According to one-shot HSE06 on r2SCAN+rVV10 orbitals and geometries, a substrate-free HfO₂ film 5 cation layers thick, cut parallel to the (100) plane of the tetragonal P42/nmc crystal (indexed on a 3.6 × 3.6 × 5.2 Å cell, bare) (remark: not checked against measurements; it may have no barrier to the lower form; only metastable) has a surface energy (mean of both faces) of 1.61 J/m^2 and a ΔE vs. bulk monoclinic (P21/c) of 893.3 meV per cation.